r2SCAN predicts that S at the bcc Mo Σ9 (221)[1-10] symmetric tilt GB (most stable interstitial site, one solute atom per 0.89 nm²) (remark: this method missed its lab check) has a segregation energy from a substitutional site in bulk Mo (negative if bound) of -2.64 eV.